zinc blende ZnO co-doped with 16.7% Li and 16.7% Y on the cation sites, stress-free, Zn$_{32}$Li$_8$Y$_8$O$_{48}$ SQS supercell, one configuration by HSE06 on r²SCAN+rVV10 geometries (remark: not checked against measurements) → valence band edge relative to the wurtzite VBM, with levels aligned at the anions -0.11 eV, conduction-band offset relative to the wurtzite phase, aligned at the anions -0.04 eV
indium and yttrium co-doped AlN, rocksalt phase, at 16.7% and 16.7% of the cation sites, respectively, stress-free, Al$_{32}$In$_8$Y$_8$N$_{48}$ SQS supercell, one configuration by HSE06 on r²SCAN+rVV10 geometries (remark: not checked against measurements) → valence band edge relative to the wurtzite VBM, with levels aligned at the anions 0.62 eV, conduction-band offset relative to the wurtzite phase, aligned at the anions 0.77 eV